Simulation summary

| Formula | Case | Method | Remark | Result |
|---|---|---|---|---|
| bare Si(100)-p(2×2) surface with asymmetric dimers | one impact of a neutral 12 eV He atom, incident along the normal, on a line that passes 1.79 Å from Si at the top and 0.84 Å from Si 1.4 Å below the top, slab at 0 K, depths below the host's highest atom, negative above it | r2SCAN molecular dynamics | one trajectory, not a mean | net potential-energy increase ΔEp after 0.5 fs 0.07 eV; net potential-energy increase ΔEp after 3.3 fs 0.27 eV; net potential-energy increase ΔEp after 6 fs 0.83 eV; net potential-energy increase ΔEp after 8.9 fs 1.93 eV; net potential-energy increase ΔEp after 11.9 fs 3.21 eV; net potential-energy increase ΔEp after 15.2 fs 4.48 eV |
| bare Cu(111) | one impact of a neutral 35 eV Ar atom, incident along the normal, on a line that passes 0.71 Å from Cu at the top and 1.90 Å from Cu at the top, slab at 0 K, depths below the host's highest atom, negative above it | r2SCAN molecular dynamics | one trajectory, not a mean | net potential-energy increase ΔEp after 1 fs -0.03 eV; net potential-energy increase ΔEp after 6 fs -0.02 eV; net potential-energy increase ΔEp after 11 fs 0.19 eV; net potential-energy increase ΔEp after 16 fs 1.36 eV; net potential-energy increase ΔEp after 21.3 fs 9.42 eV; net potential-energy increase ΔEp after 25.2 fs 18.34 eV |
| initially bare TiN(100), then modified (N replaced by 2 O: 1.4 per nm²) | recoil ejection of TiO from the surface, kick along the outward normal to the group TiO as a whole, which has 4 Ti-N and 1 Ti-O bonds to the surface and whose Ti lies 1.65 Å below the highest atom, 0.71 nm² cell at 0 K, one trajectory after a recoil of 7.51 eV | r2SCAN molecular dynamics | - | net potential-energy increase ΔEp after 12.66 fs 1.10 eV; net potential-energy increase ΔEp after 23.31 fs 2.62 eV; net potential-energy increase ΔEp after 39 fs 4.34 eV; net potential-energy increase ΔEp after 58.65 fs 5.61 eV; net potential-energy increase ΔEp after 86.72 fs 6.36 eV; net potential-energy increase ΔEp after 123.21 fs 6.51 eV |
| clean Pt(111) | one impact of a neutral 14.3 eV Xe atom, incident at 45° from the normal, on a line that passes 1.71 Å from Pt at the top and 0.47 Å from Pt at the top, slab at 0 K, depths below the host's highest atom, negative above it | r2SCAN molecular dynamics | one trajectory, not a mean | net potential-energy increase ΔEp after 245.1 fs 3.66 eV; net potential-energy increase ΔEp after 290 fs 3.00 eV |
| (100) face of Si0.5Ge0.5 with a dimer reconstruction of 2×1 periodicity and one chemisorbed chlorine per dimer atom | recoil ejection of SiCl from the surface, kick along the outward normal to the group SiCl as a whole, which has 3 Si-Ge bonds to the surface and whose Si lies 2.03 Å below the highest atom, 1.22 nm² cell at 0 K, one trajectory after a recoil of 7.69 eV | r2SCAN molecular dynamics | - | net potential-energy increase ΔEp after 125.2 fs 5.82 eV; net potential-energy increase ΔEp after 150.55 fs 5.92 eV; net potential-energy increase ΔEp after 179.85 fs 6.13 eV |
| Mo(110), with half a layer of O in threefold hollows (2×1) | one impact of a neutral 25 eV Ar atom, incident along the normal, on a line that passes 0.72 Å from O 1.1 Å above the top and 0.97 Å from Mo 0.1 Å below the top, slab at 0 K, depths below the host's highest atom, negative above it | r2SCAN molecular dynamics | one trajectory, not a mean | net potential-energy increase ΔEp after 46.3 fs 6.37 eV; net potential-energy increase ΔEp after 60.9 fs 11.98 eV; net potential-energy increase ΔEp after 74.8 fs 12.35 eV; net potential-energy increase ΔEp after 88.6 fs 12.46 eV; net potential-energy increase ΔEp after 102.4 fs 13.48 eV; net potential-energy increase ΔEp after 143.5 fs 11.39 eV |
| clean W(100) | one impact of a neutral 8 eV He atom, incident along the normal, on a line that passes 0.81 Å from W at the top and 1.67 Å from W 1.5 Å below the top, slab at 0 K, depths below the host's highest atom, negative above it | r2SCAN molecular dynamics | one trajectory, not a mean | net potential-energy increase ΔEp after 92.1 fs 0.22 eV |
| graphite(0001) | one impact of a neutral 36 eV Ar atom, incident along the normal, aimed at a point 0.1 Å from the middle of the widest gap between the top atoms, on a line that passes 1.32 Å from C at the top and 1.36 Å from C at the top, slab at 0 K, depths below the host's highest atom, negative above it | r2SCAN molecular dynamics | one trajectory, not a mean | net potential-energy increase ΔEp after 59.1 fs 13.95 eV; net potential-energy increase ΔEp after 76.5 fs 14.85 eV; net potential-energy increase ΔEp after 92.1 fs 19.05 eV; net potential-energy increase ΔEp after 107.7 fs 15.81 eV; net potential-energy increase ΔEp after 148.7 fs 12.18 eV; net potential-energy increase ΔEp after 189.8 fs 13.76 eV |